Crystal; Space group; Case; Method; Remark; ⁷⁵As nuclear quadrupole coupling constant [MHz]; ηQ; N↑ − N↓ in the atom's Voronoi cell [electrons]; Ns↑ − Ns↓ in the atom's PAW sphere [electrons]; Local p-channel spin population (PAW-sphere projection) [electrons]
zinc-blende gallium arsenide; No. 216; Au dopant on a Ga site, charge 0, spin 1, about C3v symmetry, nucleus: As with 4 Ga at 2.45 Å, 6.26 Å from the atom with the most spin, mean of 3 alike; HSE06 hybrid DFT; "the ground state is unsure; sensitive to the k-mesh"; -3.34; 0.68; 0.021; 0.001; 0.013